Computed values

When monoclinic SrSnBr₄ (P2/m) is calculated with r2SCAN+rVV10 shifted to the HSE06 gap, the index of refraction along a at a wavelength of 589 nm is 2.05, the b-axis refractive index at 589 nm is 2.14 and the refractive index nc at 589 nm is 2.15. We ran r2SCAN+U on MgFeO(BO₃) warwickite and found that its shear modulus of elasticity is 76.0 GPa, its modulus of elasticity is 196 GPa, its Poisson ratio is 0.29, its mass density is 3.81 g/cm³, its inverse volume compressibility is 155 GPa and its A^U is 0.61. When monoclinic ordered Rb₀.₇₅Na₀.₂₅Si (P2₁/c) is calculated with DFT-r2SCAN, the mean atomic volume is 33.4 Å³ per atom. When triclinic C₁₈H₂₁O₆P (P1) is calculated with r2SCAN+rVV10, the electric field gradient Vzz at P is -4.53 ×10²¹ V/m² and the ηQ(P) is 0.62. We ran r2SCAN+rVV10 on triclinic C₁₀H₁₄CuN₂O₇S₂ (P1̄) and found that its E_hull is 200 meV per atom, its atomization energy per atom is 4.62 eV/atom and its mass density is 1.95 g/cm³. When cubic HfNi₄Pd (F4̄3m) is calculated with DFT-r2SCAN, the formation energy is -0.43 eV/atom. When rammelsbergite (nickel diarsenide) (Pnnm) is calculated with DFT-r2SCAN, the elastic modulus c44 is 55.1 GPa, the elastic modulus c55 is 91.8 GPa and the elastic modulus c66 is 87.4 GPa. When monoclinic La₈Ag₂In (C2/m) is calculated with DFT-r2SCAN, the width of the photon-energy range with hyperbolic dispersion is 0.00 eV and the mean ε2 over 800–2500 nm (interband only, no Drude term) is 51. We ran DFT-HSE06 on trigonal VBr₂ (vanadium(II) bromide) (P3̄m1) and found that its calculated minimum vertical gap between the valence and conduction bands is 4.10 eV. We ran DFT-r2SCAN on orthorhombic Sc₆IrGa₂ (Immm) and found that its closest Ga–Ga contact distance is 2.43 angstrom, its NN Sc–Ga separation is 2.68 angstrom and its NN Sc–Ir separation is 2.70 angstrom. We ran r2SCAN+U+rVV10 on monoclinic Mg₂CrBr₆ (C2/m) and found that its avg. spin mag. moment per Cr (own + induced) is 4 μB. We ran DFT-r2SCAN on monoclinic Sc₄Co₂In₅ (P2/m) and found that its Sc-3d N(EF) per eV per Sc atom is 0.50, its Co-3d N(EF) per eV per Co atom is 0.24, its In-5s N(EF) per eV per In atom is 0.031 and its In-5p N(EF) per eV per In atom is 0.31. We ran DFT-r2SCAN on cubic Ta₃Pt (Pm3̄n) and found that its Ta 5d PDOS per atom integrated over occupied states is 4.0, its EF-referenced center of mass of the occupied Ta 5d partial DOS is -2.68 eV, its Pt 5d PDOS per atom integrated over occupied states is 8.7 and its EF-referenced center of mass of the occupied Pt 5d partial DOS is -4.71 eV. We ran DFT-r2SCAN on orthorhombic ScNbO₄ (scandium niobate) (Cmmm) and found that its formation energy is -3.30 eV/atom. We ran DFT-r2SCAN on Ag8Au (I4/mmm) and found that its formation energy is -0.03 eV/atom. When trigonal PbEu₃I₈ (P3m1) is calculated with r2SCAN+rVV10, the I 5p PDOS per atom integrated over occupied states is 5.3 and the centroid of the occupied I 5p PDOS (E_VBM = 0) is -3.77 eV. When tetragonal CsNpO₄ (P4/mmm) is calculated with r2SCAN shifted to the HSE06 gap, the calculated absorption threshold measured from the band-gap energy is 0.66 eV, the threshold energy for direct absorption of 10 per micrometer is 3.17 eV, the α at 589 nm (direct transitions only) is 0.00 per μm and the theoretical maximum power conversion efficiency of a 0.5 μm thick solar cell from direct absorption is 2.5 %. When orthorhombic Ti₂O (dititanium oxide) (Cmcm) is calculated with DFT-r2SCAN, the position of the reflectivity dip is 400 nm and the R at the reflectance dip is 50 %. We ran DFT-r2SCAN on Ni2FeSi (P4/mmm) and found that its net magnetization is 0.00 μ_B/atom. We ran DFT-r2SCAN on tetragonal Ra₂NdCu₂NbO₈ (P4/mmm) and found that its NN Nb–O separation is 1.96 angstrom, its NN Cu–O separation is 2.00 angstrom, its NN Nd–O separation is 2.50 angstrom and its NN Ra–O separation is 2.85 angstrom. We ran DFT-r2SCAN on monoclinic KLiTiN₂ (C2/m) and found that its Eg (r2SCAN, no SOC) is 2.26 eV. When monoclinic BiVSe₂ (C2) is calculated with DFT-r2SCAN, the NN V–Se separation is 2.44 angstrom and the NN Bi–Se separation is 2.88 angstrom. When tetragonal BaMg₂RhZn (P4/mmm) is calculated with DFT-r2SCAN, the R at λ = 450 nm is 37 %, the R at λ = 550 nm is 42 %, the R at λ = 633 nm is 39 % and the R at λ = 650 nm is 38 %. When tetragonal Mg₉InAl₂ (P4/mmm) is calculated with DFT-r2SCAN, the real part of the dielectric function at 633 nm is -28 and the ε2 at 633 nm is 19.